First-principles data

Within DFT-r2SCAN, tetragonal LaYBi (I4/mmm) is found to have a density ρ of 7.33 g/cm3, an energy above the convex hull of competing phases of 21 meV per atom, a cohesion energy of 4.30 eV/atom and a density of states at the Fermi level of 0.63 per eV per atom.

Within DFT-r2SCAN, trigonal MnFe4Ga (P3m1) is found to have a density ρ of 8.00 g/cm3, an energy above the convex hull of competing phases of 111 meV per atom, a cohesion energy of 4.11 eV/atom and a density of states at the Fermi level of 0.50 per eV per atom.

Within DFT-r2SCAN, orthorhombic LuNiGe2 (Immm) is found to have a density ρ of 9.33 g/cm3, an energy above the convex hull of competing phases of -19 meV per atom, a cohesion energy of 4.83 eV/atom and a density of states at the Fermi level of 0.34 per eV per atom.

Within DFT-r2SCAN, trigonal RbGeIO6 (P312) is found to have a density ρ of 4.48 g/cm3, an energy above the convex hull of competing phases of 19 meV per atom and a cohesion energy of 3.70 eV/atom.

Within r2SCAN+rVV10, MoNi3 (Pmmn) is found to have a density ρ of 9.87 g/cm3, an energy above the convex hull of competing phases of -16 meV per atom, a cohesion energy of 5.24 eV/atom and a density of states at the Fermi level of 0.75 per eV per atom.

Within DFT-r2SCAN, SiTe (Cmc21) is found to have a density ρ of 4.31 g/cm3, an energy above the convex hull of competing phases of 75 meV per atom and a cohesion energy of 3.50 eV/atom.

Within r2SCAN+rVV10, monoclinic ZnZrNb2O8 (C2/c) is found to have a density ρ of 5.88 g/cm3, an energy above the convex hull of competing phases of 2 meV per atom and a cohesion energy of 6.64 eV/atom.

Within DFT-r2SCAN, DySe (Fm-3m) is found to have a density ρ of 8.52 g/cm3, an energy above the convex hull of competing phases of -31 meV per atom and a density of states at the Fermi level of 0.47 per eV per atom.

In2Te5(I) (Cc) was studied in r2SCAN+rVV10, where its density ρ equals 5.87 g/cm3, its energy above the convex hull of competing phases equals -6 meV per atom and its cohesion energy equals 2.85 eV/atom.

La18Mn8AlSb36 (C2) was studied in DFT-r2SCAN, where its density ρ equals 6.53 g/cm3, its energy above the convex hull of competing phases equals 30 meV per atom, its cohesion energy equals 3.97 eV/atom and its density of states at the Fermi level equals 0.27 per eV per atom.

Within DFT-r2SCAN, Ca2BiMnO6 (Cmc21) is found to have a density ρ of 5.04 g/cm3, an energy above the convex hull of competing phases of -2 meV per atom and a cohesion energy of 5.00 eV/atom.

Ba4NiRe2O12 (R3m) was studied in DFT-r2SCAN, where its density ρ equals 7.23 g/cm3, its energy above the convex hull of competing phases equals 14 meV per atom and its cohesion energy equals 5.71 eV/atom.